Computed values

Within r²SCAN+rVV10, a neutral Te vacancy (VTe) in Sb₈Te₉ (#166) (6c site (0, 0, 0.06), under Te-rich conditions) is found to have an energy of formation of 1.58 eV. A Ta-on-Hf substitution next to a Zr-on-Hf substitution (TaHf–ZrHf) in polar orthorhombic hafnium(IV) oxide (#29) was studied in HSE06 (remark: some electrons of Ta_Hf(-3) may be the host's own), where its Eb (Ta_Hf′′′ + Zr_Hf× -> (Ta_Hf-Zr_Hf)′′′, positive means attraction) equals 0.16 eV. Within r²SCAN, the (110) surface plane of PtGaTaO₆ (#102) (3 O termination above Pt₂Ga₂Ta₂O₆) is found to have a calculated surface band gap of 0.00 eV. zinc aluminate spinel was studied in r²SCAN, where its distance to the convex hull equals 0.0 meV atom⁻¹, its cohesive energy per atom equals 5.76 eV/atom and its ρ_calc equals 4.62 g cm⁻³. As measured, ZnAl2O4 (Fd-3m) has a density of 4.58 g/cm³ (spinel, specific gravity).